DFT results

formula, symmetry, method, result
CsZr8W60Bi8, "Cmmm, orthorhombic", r²SCAN+rVV10, ρ_calc 15.97 g/cm3; energy relative to competing phases 79 meV per atom; crystal binding energy relative to isolated atoms 7.47 eV atom⁻¹; total density of states (TDOS) at EF 0.42 per eV per atom
Na2PtCuSn2, P21/c, r²SCAN, ρ_calc 7.05 g/cm3; energy relative to competing phases 47 meV per atom; crystal binding energy relative to isolated atoms 3.35 eV atom⁻¹; total density of states (TDOS) at EF 0.34 per eV per atom
CsBa6Ru5O18, P-3m1, r²SCAN+rVV10, ρ_calc 6.20 g/cm3; crystal binding energy relative to isolated atoms 5.40 eV atom⁻¹; total density of states (TDOS) at EF 0.063 per eV per atom
LiAg5Br6, "P3m1, trigonal", r²SCAN+D4, ρ_calc 5.14 g/cm3; energy relative to competing phases 68 meV per atom
LaC9, "P-3m1, trigonal", r²SCAN+D4, ρ_calc 3.93 g/cm3; energy relative to competing phases 27 meV per atom; total density of states (TDOS) at EF 0.23 per eV per atom
CaTeO4, Pbcn, r²SCAN, ρ_calc 4.63 g/cm3; energy relative to competing phases -49 meV per atom; crystal binding energy relative to isolated atoms 4.58 eV atom⁻¹
La3Bi5O8I4Cl4, P4mm, r²SCAN+rVV10, ρ_calc 7.09 g/cm3; energy relative to competing phases 10 meV per atom; crystal binding energy relative to isolated atoms 4.55 eV atom⁻¹
Sr4Ni3O10, "I4/mmm, tetragonal", r²SCAN, ρ_calc 5.74 g/cm3; energy relative to competing phases 132 meV per atom; crystal binding energy relative to isolated atoms 4.85 eV atom⁻¹; total density of states (TDOS) at EF 0.33 per eV per atom
Li2ThI6, "P-31m, trigonal", r²SCAN+rVV10, ρ_calc 5.08 g/cm3; energy relative to competing phases 38 meV per atom; crystal binding energy relative to isolated atoms 3.39 eV atom⁻¹
Ag3BiRu2(SO4)6, "P-1, triclinic", r²SCAN, ρ_calc 4.51 g/cm3; energy relative to competing phases 16 meV per atom; crystal binding energy relative to isolated atoms 4.23 eV atom⁻¹
CsAsSe2, "C2/c, monoclinic", r²SCAN, ρ_calc 4.00 g/cm3; energy relative to competing phases -7 meV per atom; crystal binding energy relative to isolated atoms 2.91 eV atom⁻¹
TiTaW2C4, "R-3m, rhombohedral", PBEsol, ρ_calc 12.90 g/cm3; energy relative to competing phases 97 meV per atom; total density of states (TDOS) at EF 0.23 per eV per atom